DFT results

formula; symmetry; case; method; remark; result
Ti3Mn3InSb; Amm2; +0.8% biaxial strain in the (001) plane; PBEsol; doubtful; "distance from titanium to the furthest atom in its first coordination sphere 3.167 Å; strain perpendicular to the (001) plane -0.551 %"
monoclinic Ti8CN3; P2/m; at 12 GPa; r²SCAN; -; "distance from titanium to the furthest atom in its first coordination sphere 2.067 Å; change in cell volume -5.027 %"
monoclinic TiNb2N3; C2/m; -2.4% biaxial strain parallel to (001); PBE; -; "distance from titanium to the furthest atom in its first coordination sphere 2.121 Å; strain perpendicular to the (001) plane 2.486 %"
TiO2(B); C2/m; +0.8% biaxial strain in the (001) plane; PBEsol; -; "distance from titanium to the furthest atom in its first coordination sphere 2.127 Å; strain perpendicular to the (001) plane -0.606 %"
monoclinic TiIr3O8; P2/m; +2% uniaxial deformation along [001]; LDA; -; "distance from titanium to the furthest atom in its first coordination sphere 1.971 Å; average transverse strain -0.893 %"
orthorhombic Ti3CN2; Immm; -0.8% biaxial strain parallel to (001); PBE; -; "distance from titanium to the furthest atom in its first coordination sphere 2.158 Å; strain perpendicular to the (001) plane 0.439 %"
Ba2ZrTiO6; Pmm2; +2% biaxial strain in the (001) plane; PBE; -; "distance from titanium to the furthest atom in its first coordination sphere 2.117 Å; strain perpendicular to the (001) plane -1.459 %"
orthorhombic ZrTiO4; Pmn2_1; -1.5% biaxial strain parallel to (001); PBE; -; "distance from titanium to the furthest atom in its first coordination sphere 2.029 Å; strain perpendicular to the (001) plane 1.824 %"